Computed values

DFT-PBE predicts that tetragonal Ge5SiN8 (I-4, No. 82) (remark: doubtful) has a ΔEf of -0.1 eV/atom. DFT-PBE gives Hf2Ta3O10 (C2/m) (remark: doubtful: it includes the strain energy of another functional's geometry) a ΔEf of -2.7 eV/atom. vdW-DF gives orthorhombic GaB7N8 (Imm2, No. 44) (remark: doubtful: it includes the strain energy of another functional's geometry) a ΔEf of -1.0 eV/atom. DFT (LDA) gives Sc5Al3N8 (P3m1) (remark: doubtful: it includes the strain energy of another functional's geometry) a ΔEf of -1.9 eV/atom. DFT-PBE predicts that orthorhombic HfSi2O6 (C222, No. 21) has a ΔEf of -3.0 eV/atom. PBE+U gives EuTl4Te3 (I4/mcm) a ΔEf of -0.8 eV/atom. MACE-MPA-0 (machine-learned potential) gives trigonal Zn2MgCd3O6 (P31m, No. 157) a ΔEf of -1.5 eV/atom. DFT-PBEsol predicts that WS3 (Pm-3m) has a ΔEf of 0.0 eV/atom. DFT (LDA) predicts that rhombohedral GeSb2S2Te2 (R3m, No. 160) has a ΔEf of -0.1 eV/atom. r2SCAN+rVV10 predicts that tetragonal MnAl (P4/mmm, No. 123) (remark: not the ground state; doubtful: it relaxed to a cell whose proportions differ from the given one's by over 8%) has a ΔEf of -0.2 eV/atom. When MnAl (phase not stated) is measured, the formation enthalpy is -43.4 kJ/mol, or -0.225 eV/atom. DFT-PBE predicts that chalcopyrite AISe (I-42d, No. 122) has a ΔEf of -0.4 eV/atom. When it is measured, the formation enthalpy is -241.8 kJ/mol. PBE+U gives orthorhombic Mn2LaBa3O8 (Amm2, No. 38) a ΔEf of -2.8 eV/atom. DFT-r2SCAN gives monoclinic SnSi3C2Ge2 (Pm, No. 6) a ΔEf of 0.3 eV/atom. DFT-PBE gives CsTmCoS3 (Cmcm) a ΔEf of -1.6 eV/atom. PBE+U gives triclinic AgCo3Li3O6 (P1, No. 1) a ΔEf of -1.5 eV/atom. PW91 predicts that tetragonal Ni3RuSi8 (P4/mmm, No. 123) (remark: doubtful: it includes the strain energy of another functional's geometry) has a ΔEf of -0.3 eV/atom. DFT (LDA) predicts that orthorhombic CoGeH3 (Cmcm, No. 63) has a ΔEf of 0.1 eV/atom. DFT (LDA) gives tetragonal SnCaF4 (P4/nmm, No. 129) (remark: doubtful: it includes the strain energy of another functional's geometry) a ΔEf of -3.2 eV/atom. MACE-MPA-0+D3(BJ) (machine-learned potential) predicts that Al4P2AsSb (P-42m) has a ΔEf of -0.4 eV/atom. DFT-PBEsol gives trigonal Nb2SrPb3O9 (P-3m1, No. 164) a ΔEf of -2.2 eV/atom. revPBE predicts that tetragonal SnHf3O8 (P-4m2, No. 115) (remark: doubtful: it includes the strain energy of another functional's geometry) has a ΔEf of -2.8 eV/atom. DFT-PBE gives rhombohedral FeBiLaScO6 (R3, No. 146) (remark: doubtful: it includes the strain energy of another functional's geometry) a ΔEf of -2.3 eV/atom. PBEsol+SOC predicts that ZrTa2Nb2N5 (I4/mmm) (remark: doubtful: it includes the strain energy of another functional's geometry) has a ΔEf of -1.3 eV/atom. PET-MAD-S 1.6 (machine-learned potential) gives tetragonal Sb2Se8I (I422, No. 97) a ΔEf of 0.1 eV/atom. DFT-r2SCAN gives Sr2PdAu3Ge4 (Ibam) (Ibam order with 25% unlike pairs) a ΔEf of -0.6 eV/atom. PW91 predicts that tetragonal Sb2Sc5N7 (I-4m2, No. 119) has a ΔEf of -1.1 eV/atom. PET-OMAD-S+D3(BJ) (machine-learned potential) predicts that trigonal In4Se3S (P3m1, No. 156) has a ΔEf of -0.5 eV/atom. TPSS predicts that monoclinic Ni3CoGe2Si2 (Pm, No. 6) (remark: doubtful: it includes the strain energy of another functional's geometry) has a ΔEf of -0.4 eV/atom. PET-OMat-S (machine-learned potential) predicts that rhombohedral Cd2Pb3S3Se2 (R3m, No. 160) has a ΔEf of -0.5 eV/atom. DFT (LDA) gives trigonal Ge3SSe2 (P-3m1, No. 164) a ΔEf of -0.3 eV/atom. DFT-PBEsol gives orthorhombic Na3PAs2Br2 (Fmm2, No. 42) a ΔEf of -0.6 eV/atom. DFT-PBEsol gives rhombohedral Cd5SSe4 (R-3m, No. 166) a ΔEf of -0.5 eV/atom.